Simulation summary

1. methylated a-SiO2 (SiOCH model) with 2.8 Si-CH3 and 1.4 OH per nm², dichlorodimethylsilane adsorbed, A = 1.45 nm² per cell: HSE06-D3(BJ)//r2SCAN+rVV10 (remark: not checked against measurements; one patch of a glass that a learned potential made; the slab may have a lower form) molecular adsorption energy (negative if bound) -0.71 eV